Simulation summary

We ran r²SCAN on a Zn atom (bonded to 4 O; 3.64 Å from the defect) at an O vacancy holding one H (charge -1; as H on metal; the missing O was bonded to 2 In, 1 Ga and 1 Zn; nearest metals In at 1.8 Å, In at 2.2 Å, Ga at 2.4 Å, Zn at 2.8 Å and Zn at 3.4 Å) in amorphous InGaZnO_x (In/Ga/Zn molar ratio 2/1/3) (remark: such values missed their lab check; a learned potential made the glass; it may ionize in a larger cell; metals trap two of the electrons, and in HSE06 such forms are almost never as stable as charge +1; includes a lasting rearrangement of the glass) and found that its quadrupole coupling C_Q of ⁶⁷Zn is 13.5 MHz and its field-gradient asymmetry η is 0.73.
When a Zn atom (bonded to 4 O; 3.91 Å from the defect) at interstitial H (charge -1; as H on metal; nearest metals Zn at 1.6 Å, Zn at 1.7 Å, Zn at 2.4 Å, Zn at 2.4 Å and Zn at 3.0 Å) in gallium zinc oxide (amorphous, 1 Ga per 5 Zn) is calculated with r²SCAN (remark: such values missed their lab check; a learned potential made the glass; usually not the lowest form at this charge), the quadrupole coupling C_Q of ⁶⁷Zn is 26.4 MHz and the field-gradient asymmetry η is 0.87.
We ran LAK on r2SCAN geometries on a Zn atom (bonded to 3 O; 3.60 Å from the defect) at interstitial H (charge -1; as a hydroxyl; nearest metals Zn at 2.5 Å, Zn at 2.5 Å, Ga at 2.6 Å, Ga at 2.6 Å and Ga at 2.9 Å) in amorphous InGaZnO_x (In/Ga/Zn molar ratio 1/2/1) (remark: such values missed their lab check; a learned potential made the glass; metals trap two of the electrons, and in HSE06 such forms are almost never as stable as charge +1; includes a lasting rearrangement of the glass) and found that its quadrupole coupling C_Q of ⁶⁷Zn is 52.2 MHz.
We ran r²SCAN on a Zn atom (bonded to 6 O; to 4 O without the defect; 3.80 Å from the defect) at interstitial H (charge -1; as a hydroxyl; nearest metals Zn at 2.3 Å, In at 2.4 Å, Zn at 2.5 Å, Zn at 2.6 Å and In at 3.1 Å) in indium zinc oxide (amorphous, 1 In per 2 Zn) (remark: such values missed their lab check; a learned potential made the glass; it may ionize in a larger cell; metals trap two of the electrons, and in HSE06 such forms are almost never as stable as charge +1; includes a lasting rearrangement of the glass) and found that its quadrupole coupling C_Q of ⁶⁷Zn is -15.6 MHz and its field-gradient asymmetry η is 0.75.
When a Zn atom (bonded to 4 O; 2.44 Å from the defect) at an O vacancy holding one H (charge -1; as H on metal; the missing O was bonded to 1 Ga and 3 Zn; nearest metals Zn at 1.3 Å, Ga at 1.7 Å, Zn at 2.0 Å, Zn at 2.1 Å and Zn at 3.2 Å) in gallium zinc oxide (amorphous, 1 Ga per 2 Zn) is calculated with HSE06 on r2SCAN geometries (remark: such values missed their lab check; a learned potential made the glass; it may ionize in a larger cell; metals trap two of the electrons, and in HSE06 such forms are almost never as stable as charge +1; the sign means little, as η is near 1), the quadrupole coupling C_Q of ⁶⁷Zn is -30.3 MHz.
When a Zn atom (bonded to 4 O and 1 H; to 4 O without the defect; 1.76 Å from the defect) at interstitial H (charge -1; as H on metal; nearest metals Zn at 1.7 Å, Zn at 1.8 Å, Zn at 1.9 Å, Zn at 2.4 Å and Ga at 3.1 Å) in amorphous In-Ga-Zn oxide (In:Ga:Zn = 1:3:6) is calculated with LAK on r2SCAN geometries (remark: such values missed their lab check; a learned potential made the glass; usually not the lowest form at this charge; includes a lasting rearrangement of the glass), the quadrupole coupling C_Q of ⁶⁷Zn is -9.5 MHz.
We ran HSE06 on r2SCAN geometries on a Zn atom (bonded to 4 O; 2.28 Å from the defect) at an O vacancy with one H 3.6 Å away (charge -1; as H on metal; the missing O was bonded to 2 In and 2 Zn; the metals nearest to the vacant site are In at 1.8 Å, In at 2.1 Å, Zn at 2.3 Å, Zn at 2.4 Å and In at 3.5 Å) in amorphous In-Ga-Zn oxide (In:Ga:Zn = 1:1:4) (remark: such values missed their lab check; a learned potential made the glass; it may ionize in a larger cell; metals trap two of the electrons, and in HSE06 such forms are almost never as stable as charge +1) and found that its quadrupole coupling C_Q of ⁶⁷Zn is 22.4 MHz.
We ran HSE06 on r2SCAN geometries on a Zn atom (bonded to 4 O; 3.84 Å from the defect) at an O vacancy (charge 0; the missing O was bonded to 4 Zn; nearest metals Zn at 1.7 Å, Zn at 1.7 Å, Zn at 1.8 Å, Zn at 2.4 Å and Zn at 3.2 Å) in amorphous In-Zn oxide (In:Zn = 1:5) (remark: such values missed their lab check; a learned potential made the glass) and found that its quadrupole coupling C_Q of ⁶⁷Zn is -25.2 MHz.
We ran HSE06 on r2SCAN geometries on a Zn atom (bonded to 4 O; 2.35 Å from the defect) at interstitial H (charge -1; as a hydroxyl; nearest metals Zn at 2.4 Å, Ga at 2.4 Å, Zn at 2.4 Å, Zn at 2.6 Å and Ga at 3.2 Å) in gallium zinc oxide (amorphous, 1 Ga per 1 Zn) (remark: such values missed their lab check; a learned potential made the glass; metals trap two of the electrons; includes a lasting rearrangement of the glass; the sign means little, as η is near 1) and found that its quadrupole coupling C_Q of ⁶⁷Zn is -9.8 MHz.
We ran r²SCAN on a Zn atom (bonded to 4 O; 2.56 Å from the defect) at interstitial H (charge -1; as a hydroxyl; nearest metals Zn at 2.5 Å, Zn at 2.6 Å, Zn at 2.6 Å, Zn at 2.6 Å and In at 2.7 Å) in amorphous InGaZnO_x (In/Ga/Zn molar ratio 1/1/2) (remark: such values missed their lab check; a learned potential made the glass; it may ionize in a larger cell; metals trap two of the electrons, and in HSE06 such forms are almost never as stable as charge +1; includes a lasting rearrangement of the glass) and found that its quadrupole coupling C_Q of ⁶⁷Zn is 26.9 MHz and its field-gradient asymmetry η is 0.45.
When a Zn atom (bonded to 4 O; 3.41 Å from the defect) at an O vacancy with one H 3.5 Å away (charge -1; as H on metal; the missing O was bonded to 1 In, 1 Ga and 1 Zn; the metals nearest to the vacant site are Zn at 1.7 Å, In at 1.9 Å, In at 2.4 Å, Zn at 3.3 Å and In at 3.4 Å) in amorphous In-Ga-Zn oxide (In:Ga:Zn = 2:1:2) is calculated with HSE06 on r2SCAN geometries (remark: such values missed their lab check; a learned potential made the glass; it may ionize in a larger cell; metals trap two of the electrons, and in HSE06 such forms are almost never as stable as charge +1), the quadrupole coupling C_Q of ⁶⁷Zn is 22.6 MHz.
When a Zn atom (bonded to 4 O at 1.91 to 2.05 Å) in amorphous InGaZnO_x (In/Ga/Zn molar ratio 10/1/1) (sample 6, generated by quenching, no defect introduced) is calculated with LAK on r2SCAN geometries (remark: such values missed their lab check; a learned potential made the glass), the quadrupole coupling C_Q of ⁶⁷Zn is 25.4 MHz.